HSE06-D3(BJ)//r2SCAN+rVV10 predicts that the reaction O-H* + MoO2Cl2 → O-MoO2Cl* + HCl at a full inhibitor layer of 3-hexyne (bound by hexyne + H* → C6H11*; 2.7 per nm²) on Mo native oxide, modeled as a-MoO3 with 4.1 OH/nm² (supercell area of 1.46 nm²) (remark: not checked against measurements; from a constrained structure, not a true saddle; one patch of a glass that a learned potential made; the products lie above the transition state) has a transition-state energy (relative to the separated reactants) of 0.35 eV and a shift of the transition-state energy by the inhibitor (inhibited less uninhibited surface, each at its best site) of 0.09 eV. harmonic transition-state theory on optB88-vdW//rev-vdW-DF2 gives NH3* → NH2* + H* on Mo(110) precovered with 7.1 CO/nm² (A = 1.12 nm²) (remark: the same calculation in rev-vdW-DF2 missed its lab check on clean surfaces' barriers; the layer rearranges into a higher form than its reference, and a lower one may exist) a log10 of the forward rate constant in s⁻¹ (200 °C) of 1.8, a log10 of the forward rate constant in s⁻¹ (300 °C) of 3.6, a log10 of the forward rate constant in s⁻¹ (400 °C) of 5.0 and a log10 of the backward rate constant in s⁻¹ (300 °C, per site at unit coverages) of -0.1. r2SCAN+rVV10 gives Au adatom on a free-standing 1H-MoS2 monolayer with a V_S2 column vacancy (top and bottom S of the same column missing) (remark: not checked against measurements) a barrier to pass through the sheet from where it lands of 3.35 eV. rev-vdW-DF2 on r2SCAN+rVV10 geometries predicts that W (single atom) / free-standing 1L h-BN with tetravacancy (1 N + 3 adjacent atoms missing) (remark: the same calculation in r2SCAN+rVV10 missed its lab check) has a binding energy (at its deepest site, against the free atom, positive if bound) of 11.46 eV, an energy relative to the free atom (at the transition state for passing through) of -11.53 eV, an energy relative to an adatom on the pristine sheet (at its deepest site) of -11.11 eV and an energy relative to an adatom on the pristine sheet (at the transition state for passing through) of -11.18 eV. rev-vdW-DF2 gives the dissociation step CH3C(ad) → CH3(ad) + C(ad) on C49-TiSi2(021) with silicon termination (unit cell with a < c < b) (remark: this method missed its lab check) an activation barrier from the adsorbed reactant of 1.42 eV. LAK on r2SCAN geometries gives a Ga atom (bonded to 4 O; 3.21 Å from the defect) at an O vacancy (charge +2; the missing O was bonded to 2 In and 1 Ga; nearest metals In at 2.1 Å, In at 2.5 Å, Ga at 2.6 Å, Ga at 3.2 Å and Zn at 3.6 Å) in low-density amorphous InGaZnO4 (5.53 g/cm³) (remark: such values missed their lab check; a learned potential made the glass; includes a lasting rearrangement of the glass) a quadrupole coupling C_Q of ⁷¹Ga of 21.1 MHz. r2SCAN+rVV10 predicts that the reaction Si-Si + H2O → Si-OH + H-Si of one molecule with one Si-Si bond in hydrogenated silicon-rich silicon nitride (SRN, a-SiN:H, H atomic fraction 13%) represented by Si52N56H16 (for cleavage of one 2.6 Å bond chosen for its low TS energy, with attack on Si bound to 2 N and 2 Si, the leaving-group Si joined to 1 N and 3 Si at 109°, 112° and 126° to the cleaved bond) (remark: the glass is a bond-switching model) has a zero-point correction to the energy of the molecule beside the bond before it reacts (relative to the free gas and the empty glass) of 0.08 eV, a zero-point correction to the transition-state energy (relative to the free gas and the empty glass) of -0.01 eV and a zero-point correction to the reaction energy (from the free gas and the empty glass) of 0.06 eV. rev-vdW-DF2 predicts that solid Ru(C4H6)(CO)3 (C4H6 has SMILES C=CC=C) (molecular crystal, space group Pnma, 4 formula units per primitive cell, hypothetical packing copied from the Fe analogue) (remark: this method missed its lab check on differences between like compounds; this functional's sublimation energies depend on the pseudopotentials) has a static sublimation energy (no vibrations) of 72.7 kJ/mol, a sublimation enthalpy at 298 K of 67.4 kJ/mol, an energy to separate the crystal into unrelaxed molecules of 73.7 kJ/mol and an energy change of a free molecule on relaxing from its shape in the crystal of -1.0 kJ/mol. PBEsol predicts that an atomic O adsorbate on the (111)-oriented surface of rhodium metal (space group Fm-3m, no. 225) (unreconstructed, with the B step (close-packed, with a triangular microfacet), on the vicinal (332) surface with terraces 12.3 Å wide, one O per 8.0 Å of step, with O at the step, bonded to 1 Rh of the terrace, 1 Rh of the step's edge and 2 Rh of the step's foot) has a height above the unrelaxed step edge of -0.79 Å, an offset from the unrelaxed step edge towards the lower terrace of 1.70 Å and a shortest O-Rh distance of 2.02 Å. HISS predicts that O interstitial in amorphous In-Ga-Zn-O (In:Ga:Zn = 1:4:1) (at a site where it rests at charge 0 as a peroxide ion, with O bonded to Ga at 1.89 Å, In at 2.11 Å, and O bonded to Ga at 1.94 Å, Zn at 2.10 Å, Fermi level at the conduction band minimum, against ½O2) (remark: a learned potential made the glass; not checked against measurements, and a related check on crystals missed; one site in one model) has a formation energy (charge 0) of 0.95 eV and a formation energy (charge -2) of -2.48 eV. RPBE//r2SCAN+rVV10 gives the etch step SF4(g) → F (on 1 Al) + SF3 (near the surface, with no covalent bond to it), where the SF3 is held as a cation (SF4 breaking its S-F bond) on bare α-Al2O3(0001) (1.37 nm² cell) (remark: not checked against measurements) an activation barrier (from the start of the path) of 0.06 eV, a transition-state energy (relative to the separated reactants) of -0.77 eV and a reverse barrier of 0.16 eV. r2SCAN+rVV10 gives the band of the Hf-Cl stretch of Cl bonded to Hf (mixed with the skeletal bend at Hf bonded to three Cl and three O; skeletal bend at Hf bonded to Cl and six O; one mode per cell) at the reacting site before the step O-HfCl3* + H2O → O-HfCl2(OH)* + HCl (earlier: HfCl4 binds at O-H and loses Cl as HCl) on OH-covered monoclinic HfO2(-111) (2.3 terminal OH nm⁻², 2.3 bridging OH nm⁻²) (simulation cell of 1.3 nm²) (remark: less sure, as it couples to atoms that were held) a share of the named motion in the band of 43 %. r2SCAN-D4//PBE0-D3(BJ) predicts that the gas-phase reaction Ti(NEt2)4 → TiH(NEt2)3 + EtN=CHMe (remark: not checked against measurements) has a reaction enthalpy at 298 K of 162.6 kJ/mol. RPBE gives the vanadium–vacancy pair moving on the iridium sublattice in face-centered cubic iridium (path: the lowest for long-range travel) a migration barrier of 2.38 eV. r2SCAN on HSE06 geometries predicts that a nitrogen–silicon divacancy in beta-silicon nitride (+1 charge state, total spin 1, N site with 3 bonds to Si averaging 1.73 Å, approximate point group C1) has a net spin on all the N atoms of 1.97 electrons and a net spin on all the Si atoms of 0.03 electrons. rev-vdW-DF2 on r2SCAN+rVV10 geometries predicts that Ir adatom on free-standing 1H-WSe2 monolayer with a WSe_3 vacancy cut from the upper face, one W removed with three of its Se neighbours (remark: not checked against measurements; leaving the opening costs more) has a barrier to pass through the sheet from where it lands (from above) of 0.00 eV and a barrier to pass through the sheet from where it lands (from below) of 0.08 eV.